DFT (PBEsol) run on In4AlAs5 (I-4m2), (100) surface, 4.3 Å film finished: mean nearest-neighbour distance = 2.541 Å, film thickness (nucleus to nucleus) = 2.941 Å, minimum atomic pair distance r_min = 2.401 Å
DFT (PBE) run on monoclinic Pb6S5Se (P2/m), (110) face, 3.7 Å film finished: mean nearest-neighbour distance = 2.653 Å, film thickness (nucleus to nucleus) = 3.191 Å, minimum atomic pair distance r_min = 2.544 Å
DFT (PBEsol) run on Ti2CN (P4/mmm), (110) surface, 8.5 Å film finished: mean nearest-neighbour distance = 2.058 Å, film thickness (nucleus to nucleus) = 6.493 Å, minimum atomic pair distance r_min = 1.973 Å
PBE+D3(BJ) run on monoclinic zirconium tin sulfide (ZrSnS4) (P2/m), nanosheet, 3 layers finished: mean nearest-neighbour distance = 2.556 Å, thickness between the outermost atoms = 14.53 Å, average interlayer distance d = 5.789 Å
DFT (PBEsol) run on rhombohedral iron oxide (Fe2O3) (R-3c), (0001) face, 6.6 Å film finished: mean nearest-neighbour distance = 1.837 Å, film thickness (nucleus to nucleus) = 5.162 Å, minimum atomic pair distance r_min = 1.802 Å
DFT (PBEsol) run on orthorhombic Pb3HgSeTe3 (Amm2), (010) face, 12.1 Å film finished: mean nearest-neighbour distance = 2.845 Å, film thickness (nucleus to nucleus) = 12.20 Å, minimum atomic pair distance r_min = 2.733 Å
DFT (PBEsol) run on Na4IrO4 (I4/m), (001) surface, 4.7 Å film finished: mean nearest-neighbour distance = 2.072 Å, film thickness (nucleus to nucleus) = 2.305 Å, minimum atomic pair distance r_min = 1.920 Å
DFT (PBEsol) run on GeSiP2 (Cm), (010) surface, 3.5 Å film finished: mean nearest-neighbour distance = 2.228 Å, film thickness (nucleus to nucleus) = 2.053 Å, minimum atomic pair distance r_min = 2.137 Å
DFT (PBEsol) run on monoclinic HfO2 (P21/c), (010) face, 7.7 Å film finished: mean nearest-neighbour distance = 2.008 Å, film thickness (nucleus to nucleus) = 6.740 Å, minimum atomic pair distance r_min = 1.913 Å
DFT (PBEsol) run on monoclinic magnesium zinc oxide (MgZnO2) (C2/m), (010) face, 6.0 Å film finished: mean nearest-neighbour distance = 1.990 Å, film thickness (nucleus to nucleus) = 4.726 Å, minimum atomic pair distance r_min = 1.964 Å
DFT (PBE) run on orthorhombic ruthenium selenide (RuSe2) (Pnnm), (100) face, 4.9 Å film finished: mean nearest-neighbour distance = 2.369 Å, film thickness (nucleus to nucleus) = 4.414 Å, minimum atomic pair distance r_min = 2.356 Å
DFT (PBEsol) run on tetragonal cerium gold antimonide (CeAuSb2) (P4/nmm), (100) face, 8.8 Å film finished: mean nearest-neighbour distance = 2.910 Å, film thickness (nucleus to nucleus) = 6.927 Å, minimum atomic pair distance r_min = 2.708 Å
DFT (PBE) run on Th2S3-type Ti2O3, (100) face, 11.8 Å film finished: mean nearest-neighbour distance = 2.002 Å, film thickness (nucleus to nucleus) = 12.43 Å, minimum atomic pair distance r_min = 1.849 Å
DFT (PBE) run on LaBi, (001) film, about 10 Å thick, with Lu for the outermost La finished: mean nearest-neighbour distance = 3.176 Å, thickness between the outermost atoms = 6.694 Å, nearest-neighbour distance from a substitution site to the rest of the slab = 3.012 Å
DFT (PBEsol) run on Cr2SbTe (P-6m2), (11-20) surface, 4.0 Å film finished: mean nearest-neighbour distance = 2.652 Å, film thickness (nucleus to nucleus) = 2.842 Å, minimum atomic pair distance r_min = 2.651 Å
DFT (PBE) run on orthorhombic scandium aluminum nitride (Sc3Al2N5) (Immm), (010) face, 8.9 Å film finished: mean nearest-neighbour distance = 2.114 Å, film thickness (nucleus to nucleus) = 6.694 Å, minimum atomic pair distance r_min = 2.087 Å
DFT (PBEsol) run on Pd2GaSb (Pmn21), (100) surface, 5.6 Å film finished: mean nearest-neighbour distance = 2.525 Å, film thickness (nucleus to nucleus) = 3.943 Å, minimum atomic pair distance r_min = 2.474 Å
DFT (PBEsol) run on gallium phosphide (GaP), (10-10) thin film, about 10 Å thick, with As for the outermost P finished: mean nearest-neighbour distance = 2.346 Å, thickness between the outermost atoms = 8.517 Å, nearest-neighbour distance from a substitution site to the rest of the slab = 2.350 Å
DFT (PBE) run on Bi-I, (11-20) face, 6.9 Å film finished: mean nearest-neighbour distance = 2.948 Å, film thickness (nucleus to nucleus) = 4.289 Å, minimum atomic pair distance r_min = 2.856 Å
DFT (PBE) run on Co2I3Cl, nanosheet finished: mean nearest-neighbour distance = 2.633 Å, thickness between the outermost atoms = 3.208 Å, a = 3.921 Å, lattice constant b = 6.779 Å, average nearest-neighbor distance around Cl (CN = 3) = 2.510 Å, average nearest-neighbor distance around I (CN = 3) = 2.776 Å
DFT (PBEsol) run on Ga2AsCl (Pmn21), (100) surface, 8.0 Å film finished: mean nearest-neighbour distance = 2.406 Å, film thickness (nucleus to nucleus) = 6.924 Å, minimum atomic pair distance r_min = 2.335 Å
DFT (PBEsol) run on monoclinic InGaO3 (C2/m), (100) surface, 6.4 Å film finished: mean nearest-neighbour distance = 1.913 Å, film thickness (nucleus to nucleus) = 4.285 Å, minimum atomic pair distance r_min = 1.850 Å
DFT (LDA) run on Mo, (110) thin film, about 9 Å thick, with Ti for the outermost Mo finished: mean nearest-neighbour distance = 2.593 Å, thickness between the outermost atoms = 6.318 Å, nearest-neighbour distance from a substitution site to the rest of the slab = 2.593 Å
PBE+D3(BJ) run on orthorhombic lutetium lanthanum telluride (LuLaTe6) (Amm2), nanosheet, 1 layer finished: mean nearest-neighbour distance = 3.113 Å, thickness between the outermost atoms = 9.187 Å, a = 4.329 Å
DFT (r2SCAN) run on trigonal rubidium platinum carbide (Rb2PtC2) (P-3m1), (11-20) face, 8.2 Å film finished: mean nearest-neighbour distance = 2.089 Å, film thickness (nucleus to nucleus) = 5.312 Å, minimum atomic pair distance r_min = 1.269 Å
DFT (PBEsol) run on orthorhombic W2Mo intermetallic (Fmmm), (010) face, 8.9 Å film finished: mean nearest-neighbour distance = 2.662 Å, film thickness (nucleus to nucleus) = 6.539 Å, minimum atomic pair distance r_min = 2.654 Å
DFT (PBEsol) run on CoPd, (100) film, about 8 Å thick ({110} on the underlying cubic axes), with Ni for the outermost Pd finished: mean nearest-neighbour distance = 2.385 Å, thickness between the outermost atoms = 6.217 Å, nearest-neighbour distance from a substitution site to the rest of the slab = 2.356 Å
DFT (PBEsol) run on orthorhombic IrSbTe (Pca21), (100) face, 9.6 Å film finished: mean nearest-neighbour distance = 2.582 Å, film thickness (nucleus to nucleus) = 7.984 Å, minimum atomic pair distance r_min = 2.539 Å
DFT (PBE) run on rhombohedral Cd2SSe (R-3m), (11-20) face, 4.0 Å film finished: mean nearest-neighbour distance = 2.539 Å, film thickness (nucleus to nucleus) = 2.532 Å, minimum atomic pair distance r_min = 2.512 Å
DFT (r2SCAN) run on chalcopyrite ZnSnAs2, (110) face, 8.3 Å film finished: mean nearest-neighbour distance = 2.485 Å, film thickness (nucleus to nucleus) = 6.766 Å, minimum atomic pair distance r_min = 2.417 Å
DFT (PBEsol) run on chalcopyrite CuGaSe2, (110) face, 3.9 Å film finished: mean nearest-neighbour distance = 2.349 Å, film thickness (nucleus to nucleus) = 2.812 Å, minimum atomic pair distance r_min = 2.321 Å
DFT (PBEsol) run on orthorhombic Si3C (Pmn21), (100) face, 5.0 Å film finished: mean nearest-neighbour distance = 1.820 Å, film thickness (nucleus to nucleus) = 3.333 Å, minimum atomic pair distance r_min = 1.782 Å